DFT results

HISS run on orthorhombic CaMnOS [Cmc2₁], (100) facet, 9.4 Å thick film (remark: not the ground state) finished: magnetic moment = 1.2 μB per atom